Simulation summary

formula; symmetry; case; theory; result
Ru15Zn2Al; C2/m; (001) surface, slab: large; r2SCAN meta-GGA; "carbon adsorption energy calculated with the r²SCAN functional 3.95 eV; oxygen adsorption energy calculated with the r²SCAN functional -0.55 eV; carbon adsorption energy minus oxygen adsorption energy with the r2SCAN meta-GGA functional 4.50 eV"
Cu15O8 (10-11) surface; R-3m; -; r2SCAN meta-GGA; specific surface energy 0.69 J m-2